DFT results

| Compound | Space group | System | Functional | Remark | Result | measured |
|---|---|---|---|---|---|---|
| BaGeAs2O8 | C2/m | under biaxial strain of +1% in the (001) plane | HSE06 | - | lowest zone-centre optic mode frequency (negative when imaginary) 50.56 cm^-1 | - |
| MgZnSc4O8 | R3m | - | PBEsol | - | lowest zone-centre optic mode frequency (negative when imaginary) 137.3 cm^-1; direction-averaged optical dielectric constant 4.327; mean κ_lat (T = 300 K) 13.10 W/mK; κ_ph(300 K) perpendicular to the c axis 13.93 W/mK; lattice thermal conductivity κ_L along c at room temperature 11.44 W/mK; directionally averaged lattice thermal conductivity at room temperature without isotope scattering 13.23 W/mK | - |
| Ti4TaC4 | I4/m | - | r2SCAN | - | lowest zone-centre optic mode frequency (negative when imaginary) 142.0 cm^-1 | - |
| TaMo2N3 | Amm2 | - | PBEsol | - | lowest zone-centre optic mode frequency (negative when imaginary) 109.2 cm^-1; electron-phonon coupling constant λ 1.021; electronic mean free path at room temperature 2.661 nm | - |
| RbK2I3 | P-3m1 | - | vdW-DF2 | - | lowest zone-centre optic mode frequency (negative when imaginary) 42.45 cm^-1 | - |
| YTi2Mn3 | P4/mmm | on the lattice of YTi2Ru3 | r2SCAN | doubtful | lowest zone-centre optic mode frequency (negative when imaginary) 78.85 cm^-1 | - |
| BaB2GeO6 | R-3 | -1.5% strain applied along the [0001] axis | r²SCAN+D3(BJ) | - | lowest zone-centre optic mode frequency (negative when imaginary) 111.8 cm^-1; direction-averaged optical dielectric constant 3.112; mean long-wavelength refractive index 1.764; n_e − n_o -0.099 | - |
| zinc thiogallate (ZnGa2S4) | P-42m | - | r2SCAN | - | lowest zone-centre optic mode frequency (negative when imaginary) 98.95 cm^-1 | - |
| PtTeBr2 | P21/m | - | rev-vdW-DF2 | - | lowest zone-centre optic mode frequency (negative when imaginary) 36.79 cm^-1 | - |
| In2SeS | P3m1 | - | rVV10 | - | lowest zone-centre optic mode frequency (negative when imaginary) 20.65 cm^-1 | - |
| Cu7Si | Fm-3m | uniaxial [110] strain of +1%, laterally clamped | r2SCAN | - | lowest zone-centre optic mode frequency (negative when imaginary) 82.72 cm^-1 | - |
| CrRh2 | Cmcm | - | r2SCAN | - | lowest zone-centre optic mode frequency (negative when imaginary) 111.3 cm^-1 | - |
| CsRbLi2Se2 | P4mm | - | r²SCAN+D3(BJ)-ATM | - | lowest zone-centre optic mode frequency (negative when imaginary) 61.66 cm^-1; direction-averaged optical dielectric constant 3.938; mean long-wavelength refractive index 1.985; n_e − n_o -0.050 | - |
| MgSn2Sb2 | Cmc21 | - | MACE-MPA-0 (machine-learned potential) | - | lowest zone-centre optic mode frequency (negative when imaginary) 28.43 cm^-1 | - |
| VRuCoSi3 | R3m | external pressure of 12 GPa | PBEsol | - | lowest zone-centre optic mode frequency (negative when imaginary) 160.4 cm^-1 | - |
| MgZn3Se2Te2 | P3m1 | - | PBEsol | - | lowest zone-centre optic mode frequency (negative when imaginary) 32.00 cm^-1; mean κ_lat (T = 300 K) 6.271 W/mK; κ_ph(300 K) perpendicular to the c axis 6.974 W/mK; directionally averaged lattice thermal conductivity at room temperature without isotope scattering 6.506 W/mK | - |
| Cs4AuHCl2 | P2/m | +0.5% strain applied along the [010] axis | PBEsol | - | lowest zone-centre optic mode frequency (negative when imaginary) 24.16 cm^-1 | - |
| HfMgAl2 | P4/mmm | - | HSE06 | - | lowest zone-centre optic mode frequency (negative when imaginary) 201.2 cm^-1 | - |
| Ti2AlC | R-3m | -1.5% biaxial strain in the (11-20) plane | r2SCAN | - | lowest zone-centre optic mode frequency (negative when imaginary) 191.2 cm^-1 | - |
| NaLaHf2O6 | R3 | - | SevenNet-l3i5 (machine-learned potential) | - | lowest zone-centre optic mode frequency (negative when imaginary) 71.20 cm^-1 | - |
| PbSi3C3Sn | Pm | - | PBEsol | - | lowest zone-centre optic mode frequency (negative when imaginary) 67.39 cm^-1 | - |
| TiVW2 | Cmmm | - | MACE-MPA-0 (machine-learned potential) | - | lowest zone-centre optic mode frequency (negative when imaginary) 80.98 cm^-1 | - |
| LuScTa2O8 | C2 | at the lattice parameters of YLuTa2O8 | r2SCAN | - | lowest zone-centre optic mode frequency (negative when imaginary) 91.70 cm^-1; direction-averaged optical dielectric constant 4.603; mean long-wavelength refractive index 2.145 | - |
| B2ClBr5 | Pm | external pressure of 2 GPa | rVV10 | - | lowest zone-centre optic mode frequency (negative when imaginary) 45.15 cm^-1 | - |
| TaV2Mn | Immm | - | r2SCAN | - | lowest zone-centre optic mode frequency (negative when imaginary) 171.8 cm^-1 | - |
| tin dioxide (SnO2) | I-4 | - | r2SCAN | - | lowest zone-centre optic mode frequency (negative when imaginary) 32.26 cm^-1; direction-averaged optical dielectric constant 2.665; mean long-wavelength refractive index 1.632; n_e − n_o 0.028 | SnO2 (cassiterite (tetragonal), P42/mnm): size of the birefringence 0.096; SnO2 (cassiterite, P42/mnm): refractive index 1.9968 (at 589 nm); SnO2 (rutile, P42/mnm): electronic permittivity 4 |
| YZnAsS | R-3m | - | r²SCAN+D3(BJ) | - | lowest zone-centre optic mode frequency (negative when imaginary) 58.91 cm^-1 | - |
| stannite Cu2HgSnS4 | - | +1.5% biaxial strain parallel to (001), zero out-of-plane strain | r2SCAN | - | lowest zone-centre optic mode frequency (negative when imaginary) 45.87 cm^-1 | - |
| BaPdAgIn | R3m | - | MACE-MPA-0 (machine-learned potential) | - | lowest zone-centre optic mode frequency (negative when imaginary) 47.04 cm^-1 | - |
| Au6TeSe6 | R-3m | - | PBEsol | - | lowest zone-centre optic mode frequency (negative when imaginary) -38.74 cm^-1 | - |
| NbWB | Cmcm | - | PET-MAD-S 1.6 (machine-learned potential) | - | lowest zone-centre optic mode frequency (negative when imaginary) 137.1 cm^-1 | - |
| tetradymite-type Sb2SeTe2 | R-3m | - | r²SCAN+rVV10 | - | lowest zone-centre optic mode frequency (negative when imaginary) 44.63 cm^-1 | - |